DFT results

compound  system  functional  remark  result
the bcc Mo(001) / Si-terminated C11b MoSi2(001) junction  listed from the bottom up, strained by up to 0.8%, close-packed rows parallel  RPBE  the same calculation in r2SCAN missed its lab check; an idealized interface  W_ad of the Mo/MoSi2 interface with Mo below 4.62 J/m²
the bcc W(110) / Pd3Si-terminated Fe2P-type Pd2Si(0001) junction  listed from the bottom up, matched at 21:4 surface cells, strained by up to 1.9%, each crystal's close-packed rows turned from the last one's by 14°  RPBE  the same calculation in r2SCAN missed its lab check; an idealized interface  W_ad of the W/Pd2Si interface with W below 3.02 J/m²
bcc Mo(110) / Os2Al3-type Os2Al3(110) junction  stack given from the bottom upwards, 13:3 matched surface cells, coherency strain up to 1.9%, azimuthal misorientation 2° between successive crystals' close-packed rows  r2SCAN meta-GGA  this method missed its lab check; an idealized interface  W_ad of the Mo/Os2Al3 interface with Mo below 4.44 J/m²
coincidence interface of Ir(111) with TiN(001)  periodic interface cell with 16:11 surface cells, 4.3° between the lattices, TiN strain 3.6% × 0.3%  GGA-PBEsol  the same calculation in r2SCAN missed its lab check; an idealized interface; the partner is strained, as a thick film wouldn't be; a lower structure may exist  work of adhesion, W_ad 2.08 J/m²
Ta(110)–Al(111) contact (bcc Ta, fcc Al)  stack given from the bottom upwards, 5:6 matched surface cells, coherency strain up to 2.3%, azimuthal misorientation 19° between successive crystals' close-packed rows  GGA-PBEsol  the same calculation in r2SCAN missed its lab check; an idealized interface  work of adhesion of Al on Ta 3.55 J/m²
junction formed by inserting 7 atomic layers of (110)-oriented bcc tantalum between two (110) faces of bcc molybdenum  bottom layer first, strain at most 3.1%, close-packed rows parallel  RPBE  the same calculation in r2SCAN missed its lab check; an idealized interface  W_ad of the Ta/upper Mo interface 5.24 J/m²
fcc Cu(111) / fluorite PtAl2(110) junction  stack given from the bottom upwards, 14:3 matched surface cells, coherency strain up to 2.4%, azimuthal misorientation 4° between successive crystals' close-packed rows  RPBE  the same calculation in r2SCAN missed its lab check; an idealized interface  W_ad of the Cu/PtAl2 interface with Cu below 1.91 J/m²
coincidence interface of tetragonal MoSi2(110) with two sheets of graphene  4 surface cells on 13 of graphene, rotated 13.9°, with graphene strained by 2.1% and 1.8%  RPBE+D4  the same calculation in r2SCAN missed its lab check; an idealized interface  work of adhesion, W_ad 0.59 J/m²
CsCl-type NiAl(110) / C11b WSi2(110) junction  stack given from the bottom upwards, 8:5 matched surface cells, coherency strain up to 1.6%, azimuthal misorientation 24° between successive crystals' close-packed rows  r2SCAN meta-GGA  this method missed its lab check; an idealized interface  WSi2-on-NiAl work of adhesion 3.11 J/m²
Nb(110)–Ir(111) contact (bcc Nb, fcc Ir)  stack given from the bottom upwards, 5:6 matched surface cells, coherency strain up to 0.6%, azimuthal misorientation 19° between successive crystals' close-packed rows  RPBE  the same calculation in r2SCAN missed its lab check; an idealized interface  work of adhesion of Ir on Nb 4.49 J/m²
bcc Mo(110) / Ti-terminated C49 TiSi2(010) junction  ordered bottom → top, 9:5 lateral supercell, strained ≤1.5%, close-packed directions in parallel  r2SCAN meta-GGA  this method missed its lab check; an idealized interface  W_ad of the Mo/TiSi2 interface with Mo below 3.90 J/m²
the bcc W(110) / 1 atomic plane of bcc Mo(110) / bcc W(110) junction  listed from the bottom up, strained by up to 0.4%, close-packed rows parallel  RPBE  the same calculation in r2SCAN missed its lab check; an idealized interface  W_ad of the Mo/upper W interface 5.82 J/m²
Mo-terminated A15 Mo3Si(001) / 4 atomic planes of hcp Ru(0001) / Mo-terminated A15 Mo3Si(001) junction  bottom-up layer order, 4:15:4 surface meshes in the common cell, largest strain 1.4%, in-plane misorientation of close-packed rows 14° between layers 1 and 2 and 14° between layers 2 and 3  GGA-PBEsol  the same calculation in r2SCAN missed its lab check; an idealized interface  work of adhesion (W_adh) of the upper Mo3Si to the Ru interlayer 3.97 J/m²
interface between fcc Rh(111) and CsCl-type IrAl(110)  ordered bottom → top, 10:5 lateral supercell, strained ≤2.7%, close-packed directions in parallel  GGA-PBEsol  the same calculation in r2SCAN missed its lab check; an idealized interface  W_ad of the Rh/IrAl interface with Rh below 4.27 J/m²
coincidence interface of Al3Sc(111) with N-terminated TiN(111)  periodic interface cell with 1:4 surface cells, 0° between the lattices, TiN strain -3.4% × -3.4%  GGA-PBEsol  the same calculation in r2SCAN missed its lab check; an idealized interface; the partner is strained, as a thick film wouldn't be; the parted face is only metastable  work of adhesion, W_ad 5.29 J/m²
Mo(110)–Ir(111) contact (bcc Mo, fcc Ir)  lowest in energy among 3 small supercells, in bottom-up order, commensurate at 14:15 surface cells, at most 1.1% strain, 11° relative rotation of close-packed rows, roughly 50% of atoms randomly interchanged between the two interfacial monolayers  GGA-PBEsol  the same calculation in r2SCAN missed its lab check; the mixing is imposed, and needn't be stable  W_adh for Mo (bottom)/Ir (top), incl. unmixing energy 6.03 J/m²